DFT results

Formula & System & Functional & Result \\
\hline
[Mg(C₂H₄NO₂)(OH)(H₂O)₃] in aqueous solution & octahedral, singlet, ligand bound by 1 amine N and 1 carboxyl O; ligand, in any protonation state: glycinate & B3LYP-D4/C-PCM with no outer waters & O-H bond length of the most positive H 0.970 Å; zero-point energy 404.6 kJ/mol; coordination number of Mg 6 \\
aqueous [B(C₆H₅O₇)(OH)]⁻ ion & tetrahedral, singlet, ligand bound by 1 alcohol O and 2 carboxyl O, protonated at carboxyl O; ligand, in any protonation state: citrate & B3LYP-D4/C-PCM with no outer waters & O-H bond length of the most positive H 0.968 Å; zero-point energy 364.8 kJ/mol; coordination number of B 4 \\
[Mn(C₃H₄N₂)₂(H₂O)₄]²⁺ complex in water & octahedral, sextet, ligand bound by 2 ring N, protonated at ring N ×2; ligand, in any protonation state: imidazole & B3LYP-D4/C-PCM with no outer waters & O-H bond length of the most positive H 0.971 Å; zero-point energy 633.4 kJ/mol; coordination number of Mn 6 \\
aqueous [VO(C₆H₄O₂)(OH)₂(H₂O)]⁻ ion & distorted octahedral, singlet, ligand bound by 2 phenolic O; ligand, in any protonation state: catecholate & B3LYP-D4/C-PCM with no outer waters & O-H bond length of the most positive H 0.970 Å; zero-point energy 369.2 kJ/mol; coordination number of V 6 \\
[Ge(C₂H₄O₂)(OH)₄]²⁻ dianion in the aqueous phase & octahedral, singlet, ligand bound by 2 alcohol O; ligand, in any protonation state: ethylene glycol & B3LYP-D4/C-PCM with no outer waters & O-H bond length of the most positive H 0.967 Å; zero-point energy 304.7 kJ/mol; coordination number of Ge 6 \\
[Ru(C₂H₃N₃)₂(H₂O)₄]²⁺ complex in water & octahedral, singlet, ligand bound by 2 ring N, protonated at ring N ×2; ligand, in any protonation state: 1,2,4-triazole & B3LYP-D4/C-PCM with no outer waters & O-H bond length of the most positive H 0.972 Å; zero-point energy 594.7 kJ/mol; coordination number of Ru 6 \\
[Hf(C₅H₇O₂)₂(H₂O)₄]²⁺ complex in water & square antiprismatic, singlet, ligand bound by 4 carbonyl O; ligand, in any protonation state: acetylacetonate & B3LYP-D4/C-PCM with no outer waters & O-H bond length of the most positive H 0.972 Å; zero-point energy 849.3 kJ/mol; coordination number of Hf 8 \\